* Cd3MgO6Zn2 [P3m1]: PBEsol (remark: doubtful: the cell and its end members may not have kept one structure) mixing energy relative to Mg2ZnO3 and Cd2ZnO3 in the P-3m1 structure 15.64 meV per atom